Computed values

When t-phase HfO₂ (P42/nmc) with 12.5% La (cation-site basis) and 3.12% compensating O vacancies (O-site basis) (clamped to the polar phase's (111) plane at +2% biaxial strain, in its own lowest orientation, one quasi-random Hf28La4O62 cell) is calculated with r2SCAN+rVV10 (remark: the tetragonal cell is distorted, and is tetragonal only on average), the crystal density is 9.757 g/cm³ and the effective polar vibrational mode frequency is 261 1/cm.

When wurtzite Al0.67Sc0.33N with Ga on 8.33% of the cation sites ((0001) film at +2% biaxial strain, one quasi-random Al28Sc16Ga4N48 cell) is calculated with r2SCAN+rVV10, the crystal density is 3.576 g/cm³, the effective IR-active phonon frequency for E ⊥ c is 584 1/cm and the effective frequency of polar phonons polarised along c is 443 1/cm.

When wurtzite-structure GaN with 4.17% of its cation sites occupied by Er (stress-free, one quasi-random Ga46Er2N48 cell) is calculated with r2SCAN+rVV10, the crystal density is 6.324 g/cm³, the effective IR-active phonon frequency for E ⊥ c is 548 1/cm and the effective frequency of polar phonons polarised along c is 521 1/cm.

When anti-site disordering in lithium aluminide (LiAl) (No. 227) (long-range order parameter 0.75, where 1 is ordered and 0 random) is calculated with DFT-PBEsol, the crystal density is 1.75 g/cm³ and the volumetric strain with respect to the ideal crystal with an equal number of sites (error bar of at least 0.5 percentage points) is 1.0 %.

When solid Al(C4H10NO)(tBu)2 (C4H10NO has SMILES CNCCC[O-]) (molecular crystal, space group Pbcn, 8 formula units per primitive cell, hypothetical packing copied from the Ga analogue) is calculated with rev-vdW-DF2, the ρ_calc is 1.058 g/cm³, the shortest unit-cell edge is 9.928 angstrom, the intermediate lattice parameter is 15.328 angstrom and the max(a, b, c) is 18.931 angstrom.

When Al-doped monoclinic Hf₀.₅Zr₀.₅O₂ (P21/c) with Al on 6.25% of cation sites and charge-compensating vacancies on 1.56% of O sites (clamped to the polar phase's (111) plane at +3% biaxial strain, in its own lowest orientation, one quasi-random Hf15Zr15Al2O63 cell) is calculated with r2SCAN+rVV10, the crystal density is 7.868 g/cm³ and the effective polar vibrational mode frequency is 316 1/cm.

We ran DFT-PBEsol on aluminum atoms randomly occupying tantalum lattice sites in tantalum(IV) carbide (TaC) (No. 225) (12.0 per 100 lattice sites, or 24% of the Ta sites) and found that its crystal density is 12.1 g/cm³ and its volumetric strain with respect to the ideal crystal with an equal number of sites (error bar of at least 0.5 percentage points) is -2.7 %.

When wurtzite AlN with Ca on 8.33% of the cation sites and Si on 8.33% of the cation sites ((0001) film at -2% biaxial strain, one quasi-random Al40Ca4Si4N48 cell) is calculated with r2SCAN+rVV10, the crystal density is 3.348 g/cm³, the effective IR-active phonon frequency for E ⊥ c is 665 1/cm and the effective frequency of polar phonons polarised along c is 601 1/cm.

When solid Ir(cod)(C5H6B) (C5H6B has SMILES B1C=CC=C[CH-]1) (molecular crystal, space group P21/c, 4 formula units per primitive cell, hypothetical packing copied from the Rh analogue, an ordered model of a disordered crystal) is calculated with rev-vdW-DF2, the ρ_calc is 2.224 g/cm³ and the unit cell dimension along the unique axis is 13.144 angstrom.

We ran rev-vdW-DF2 on solid C8H18Cl4Si2 (SMILES CC(C)(C)[Si](Cl)(Cl)[Si](Cl)(Cl)C(C)(C)C) (molecular crystal, space group P-1, 1 formula unit per primitive cell) and found that its ρ_calc is 1.406 g/cm³ and its lowest optical phonon frequency at q = 0 is 39 1/cm.

When polar orthorhombic ZrO₂ (space group 29) with cation-site Er at 6.25% and compensating O vacancies on 1.56% of the O sublattice ((001) film at +2% biaxial strain, one quasi-random Zr30Er2O63 cell) is calculated with r2SCAN+rVV10, the crystal density is 6.015 g/cm³ and the effective polar vibrational mode frequency is 279 1/cm.

We ran r2SCAN+rVV10 on polar orthorhombic HfO₂ (space group 29) with cation-site Pb at 9.38% and compensating O vacancies on 4.69% of the O sublattice (stress-free, one quasi-random Hf29Pb3O61 cell) and found that its crystal density is 10.406 g/cm³ and its effective polar vibrational mode frequency is 288 1/cm.

We ran rev-vdW-DF2 on solid Ti(C9H13)(C5H5)Cl2 (C9H13 has SMILES CCCCc1ccc[cH-]1) (molecular crystal, space group Pna21, 4 formula units per primitive cell, hypothetical packing copied from the Zr analogue) and found that its ρ_calc is 1.462 g/cm³, its shortest unit-cell edge is 6.528 angstrom, its intermediate lattice parameter is 10.154 angstrom and its max(a, b, c) is 20.914 angstrom.

When polar orthorhombic HfO₂ (space group 29) with cation-site Ba at 6.25% and compensating O vacancies on 3.12% of the O sublattice (stress-free, one quasi-random Hf30Ba2O62 cell) is calculated with r2SCAN+rVV10, the crystal density is 10.177 g/cm³ and the effective polar vibrational mode frequency is 297 1/cm.

When t-phase Hf₀.₇₅Zr₀.₂₅O₂ (P42/nmc) with 6.25% La (cation-site basis) and 1.56% compensating O vacancies (O-site basis) (stress-free, one quasi-random Hf23Zr7La2O63 cell) is calculated with r2SCAN+rVV10 (remark: the tetragonal cell is distorted, and is tetragonal only on average; the atoms moved further after the cell was relaxed, which leaves some stress), the crystal density is 9.245 g/cm³.

We ran r2SCAN+rVV10 on wurtzite Al₀.₇₅Sc₀.₂₅N with substitutional Hf (2.08% of cations) and substitutional C (2.08% of anions) (stress-free, one quasi-random Al35Sc12HfCN47 cell) and found that its crystal density is 3.563 g/cm³, its effective IR-active phonon frequency for E ⊥ c is 625 1/cm and its effective frequency of polar phonons polarised along c is 501 1/cm.